Computed values

Sr3Zn4Ge4 in Immm
functional: r²SCAN
interband contribution to ε2 at 3 eV: 21
interband contribution to ε2 at 5 eV: 5.5